* Fe3AlGe in R-3m, (10-11) surface, ending in FeAl over Ge: r²SCAN local moment on the iron atoms nearest the surface 2.70 μ_B
* monoclinic Ag$_2$SiSe$_3$ in No. 14, point defect $\mathrm{Ag_{i}}$: r²SCAN with HSE06 band edges transition level ε(0/+) measured from the VBM 1.66 eV, transition level ε(0/+) measured down from the CBM 0.02 eV
* orthorhombic AuTe2Cl(010) surface in Cmcm, outermost layer Cl, subsurface 2 Te: r²SCAN+rVV10 surface energy per unit area 0.48 J/m^2
* rutile TiO2 in P42/mnm, Si on O's site: r²SCAN with HSE06 band edges (remark: further charges may be stable) luminescence band width at room temperature for capture of a hole by the defect with charge +3 0.56 eV